Computed values

Calculations on TlAuBr3 [Cmc2_1, no. 36] with r²SCAN+rVV10 yield a D(EF) of 0.10 per eV per atom.

Calculations on Ni15ZnSn4 [P4/mmm, no. 123] with r²SCAN yield a D(EF) of 0.62 per eV per atom.